Formula & Space group & Case & Method & Remark & Result \\
\hline
c-BN & - & Zn in an interstitial position, in the lowest form on its migration path & DFT-PBEsol & not checked against measurements & relaxation volume ΔV_rel of the 0 charge state 20.2 Å3 \\
amorphous In-Ga-Zn-O (In:Ga:Zn = 3:2:1) & - & Ga atom (bonded to 4 O; 2.85 Å from the defect) at interstitial H (charge +1; as a hydroxyl; nearest metals Zn at 2.4 Å, In at 2.5 Å, Zn at 2.5 Å, Ga at 2.6 Å and Zn at 2.7 Å) & DFT-r2SCAN & such values missed their lab check; a learned potential made the glass & C_Q(⁷¹Ga) 10.8 MHz; EFG asymmetry parameter η 0.80 \\
o-HfO2 & Pca21 & H-La pair (H_i–La_Hf), charge -2, C1 symmetry, local vibrational mode: the highest of 3 & HSE06 at r2SCAN's lattice & - & vibrational frequency in the harmonic approximation 1473 cm-1 \\
AlN (wurtzite), Sr content 8.33% and Si content 8.33% of cation sites & - & stress-free, one quasi-random Al40Sr4Si4N48 cell, lowest unconstrained path found for polarization reversal in 48 formula units & HSE06 on r2SCAN+rVV10 geometries & not checked against measurements & transition-state energy for polarization switching, relative to the initial polar state 76.0 meV per formula unit \\